| Compound | Space group | Case | Method | Slip vector length [Å] |
|---|---|---|---|---|
| Pt₃Ti intermetallic | Pm3̄m | 1/6[112̄](111) slip, interlayer distance across the slip plane: 2.26 Å | r2SCAN meta-GGA | 1.601 |